Y5TaRu6 (Immm) by DFT-r2SCAN -> bare intraband plasma frequency ħω_p 5.41 eV, smallest eigenvalue of the unscreened plasma frequency tensor 5.15 eV, lowest plasmon energy ħω_pl 11.92 eV, opaque-surface solar absorptance α_sol 44 %, visible light transmittance of a 10 nm film 31 %, bandwidth of hyperbolic dispersion 0.00 eV
Ca9As3N2 (P-3m1) by DFT-r2SCAN (remark: metallic, and in good metals electrons carry most of the heat) -> bulk-to-shear modulus ratio 1.56, longitudinal speed of sound 5.45 km/s, transverse elastic wave velocity vt 3.20 km/s, average acoustic velocity 3.55 km/s, Debye temperature (ΘD) 371 K, minimum lattice thermal conductivity 0.81 W/(m·K)
Fr₂NaPuAt₆ (Fm3̄m) by r²SCAN+rVV10 (remark: One compound that might be among its lowest competing phases, Na2PuAt6 (structure by analogy, space group P1, with 36 atoms in its primitive cell), went uncalculated, so the energy above the hull may be too low) -> energy above the hull (EAH) 24 meV/atom
C₅H₆BiCl₄N (Cc) by r²SCAN+rVV10 shifted to the HSE06 gap -> refractive index at 589 nm nearly normal to the ab plane 1.84, index of refraction at 7° to the a-axis for a wavelength of 589 nm 1.98, refractive index n along [010] at λ = 589 nm 1.98